Computed values

## Pb3Sn3S4TeSe (space group Cm)
PET-OMAD-S (machine-learned potential) results
volume: 26 Å^3/atom